{"compound": "CuAuAl₂O₄", "space_group": "P6̄m2", "system": "superlattice with a 1 + 1 repeat", "method": "mBJ", "remark": "doubtful", "hole mass (harmonic mean over directions) [m_e]": 6.022}
{"compound": "Sc₂PtPd", "space_group": "Fm3̄m", "method": "HSE06", "density of states within about 0.2 eV of the Fermi level [states/eV per atom]": 0.452, "mean Fermi velocity [10⁵ m/s]": 7.736}
{"compound": "CaSb2HfO6", "space_group": "R3", "system": "on the lattice of CaSb2TiO6", "method": "HSE06+BSE", "binding energy of the lowest direct exciton [eV]": 0.402, "energy of the lowest bright exciton [eV]": 3.731, "refractive index at 589 nm with excitons": 2.426}
{"compound": "Ag₂InAlSeS₃", "space_group": "P1", "method": "PBEsol", "transverse speed of sound in a polycrystal [km/s]": 1.916, "elastic Debye temperature [K]": 226.2}
{"compound": "NbRu2", "space_group": "P-6m2", "method": "r2SCAN", "resistivity times mean free path, ρλ (along c) [10⁻¹⁶ Ω m²]": 14.66}
{"compound": "Sn₂Pb₃Si₃", "space_group": "Cmm2", "system": "(001)-plane biaxial strain: -1%", "method": "vdW-DF-cx", "volume [Å³ per atom]": 31.3}
{"compound": "Nb6Cr", "space_group": "C2/m", "system": "+1% uniaxial strain along [100]", "method": "SevenNet-l3i5 (machine-learned potential)", "lowest optical phonon at the zone centre (negative if imaginary) [cm⁻¹]": 85.03}
{"compound": "LiZrSe₂", "space_group": "P3̄m1", "system": "+1.5% [0001] uniaxial strain, lateral dimensions fixed", "method": "MACE-MPA-0 (machine-learned potential)", "energy relative to the unstrained cell [meV/atom]": 1.451, "uniaxial stress, positive in tension [GPa]": 1.484}
{"compound": "Ti₂TaVC₂", "space_group": "Cm", "method": "MS-PBEl", "formation energy [eV per atom]": -0.54}
{"compound": "ScInSSe", "space_group": "R3m", "method": "SevenNet-0 (machine-learned potential)", "shear modulus (Hill average) [GPa]": 12.44, "Young's modulus (Hill average) [GPa]": 32.91, "elastic constant C11 [GPa]": 56.91, "elastic constant C12 [GPa]": 21.11, "elastic constant C13 [GPa]": 18.10, "elastic constant C33 [GPa]": 50.99}
{"compound": "rutile GeO2", "space_group": "P42/mnm", "system": "-0.75% biaxial strain in the (110) plane", "method": "PBEsol", "remark": "without LO-TO splitting", "highest zone-center phonon [cm⁻¹]": 833, "experiment": "unstrained GeO2 (rutile, P42/mnm): highest zone-centre phonon = 870 cm⁻¹ (B2g Raman)"}
{"compound": "wurtzite InSb", "space_group": "P63mc", "method": "r2SCAN", "remark": "doubtful: the gap is so narrow that the bands may be crossed or inverted", "theoretical smallest direct gap [eV]": 0.051, "experiment": "InSb (sphalerite, F-43m): band gap = 0.17 eV (300 K, direct)"}